Computed values

We ran r2SCAN+rVV10 on a Cl atom (bonded to Mo) of intact adsorbed MoO2Cl2 on fluorinated (001)-oriented m-HfO$_2$ slab with 7.6 bridge-bonded F atoms per nm² (surface coverage 0.95 nm⁻²) (remark: one of several forms of this termination; the surface is metastable, as it has a lower form; partly dissociated, with a bond stretched by over 18%) and found that its bond length Cl-Mo is 2.25 Å and its height above the adsorbate-free surface's top heavy atom is 3.0 Å.